clean W(110), reaction [C2H5S]* + HfCl4 → Cl* + [C2H5S]HfCl3* at a full inhibitor layer of diethyl sulfide (bound by Et2S → C2H5S* + C2H5*; 2.7 per nm²), 1.48 nm² cell by r2SCAN+rVV10 (remark: an unconfirmed saddle) → Bader net atomic charge of the reacting W at the saddle point 0.16 e, Bader net atomic charge of the reacting S at the saddle point -0.68 e, Bader net atomic charge of the reacting Hf at the saddle point 2.13 e, Bader net atomic charge of the reacting Cl at the saddle point -0.66 e